When an Au dopant on an Ag site in orthorhombic Ag1 Ir1 Mo5 Ti1 (Pmm2) (1 in 4) is calculated with MS0, the N(E) within ~0.4 eV of E_F is 0.932 states/eV per atom.